First-principles data

Q: What does RPBE on rescaled r2SCAN geometries give for one O atom captured by the Si monovacancy in NiSi (nickel monosilicide) (space group Pnma, orthorhombic) (O coordinated by 1 Si and 3 Ni) (remark: not checked against measurements)?
A: The binding energy of interstitial O to the vacancy (positive if they attract, without zero-point energy) is 0.91 eV and the binding energy of interstitial O to the vacancy (positive if they attract, with zero-point energy from r2SCAN) is 0.91 eV.

Q: What does r2SCAN+rVV10 on rescaled r2SCAN geometries give for O trapped at a vacancy of N in MoN (space group Pnma) (O next to 6 Mo and 3 N) (remark: not checked against measurements; the lowest interstitial has a host atom off its site, which may take a high barrier to reach; in the undisturbed crystal it would dissolve less, bind to vacancies much more strongly and perhaps move faster)?
A: The binding energy of interstitial O to the vacancy (positive if they attract, without zero-point energy) is 4.54 eV and the binding energy of interstitial O to the vacancy (positive if they attract, with zero-point energy from r2SCAN) is 4.54 eV.